When Ca₂CuZn₃ (R3̄m, rhombohedral) is calculated with PBEsol, the bulk modulus is 59 GPa.

We ran PBEsol on Ca₂S₂Se₂Sn (Pbam, orthorhombic) and found that its bulk modulus is 53 GPa.

When F₆HfInNa (P312, trigonal) is calculated with PET-MAD-S 1.6 (machine-learned potential), the bulk modulus is 25 GPa.

When Mo3PdSe8 (R-3) is calculated with PBEsol, the bulk modulus is 119 GPa.

We ran PBEsol on GeO₇Sc₂Si (Cm, monoclinic) and found that its bulk modulus is 148 GPa.

When Br₆CdLi₂Pb (R3, rhombohedral) is calculated with PBEsol, the bulk modulus is 25 GPa.

We ran PBEsol on ordered AlP₀.₂As₀.₈ (Imm2, orthorhombic) and found that its bulk modulus is 75 GPa.

When CGe₅PbSi (Pmm2, orthorhombic) is calculated with PET-OMAD-S (machine-learned potential), the bulk modulus is 70 GPa.

When ordered Mg₀.₂Hg₀.₂Zn₀.₆Te (R3m, rhombohedral) is calculated with MACE-MPA-0 (machine-learned potential), the bulk modulus is 41 GPa.

We ran MACE-MPA-0 (machine-learned potential) on Nb2Mn3Si (R-3m) and found that its bulk modulus is 185 GPa.

When ordered ZnS₀.₂₅Te₀.₇₅ (I4̄2m, tetragonal) is calculated with Stillinger-Weber (force field), the bulk modulus is 77 GPa.

When Cu₃Ga₄Ti (P4/mmm, tetragonal) is calculated with PBEsol, the bulk modulus is 125 GPa.

When LaLuS₂ (P4/mmm, tetragonal) is calculated with HSE06, the bulk modulus is 95 GPa.

When CdS₂TeZn₂ (P3m1, trigonal) is calculated with PET-OMat-S (machine-learned potential), the bulk modulus is 51 GPa.

We ran MACE-MPA-0 (machine-learned potential) on Mg₅O₆Ta (C2/m, monoclinic) and found that its bulk modulus is 198 GPa.

When O₆SSb₂ (C2/c, monoclinic) is calculated with MACE-MPA-0+D3(BJ) (machine-learned potential), the bulk modulus is 37 GPa.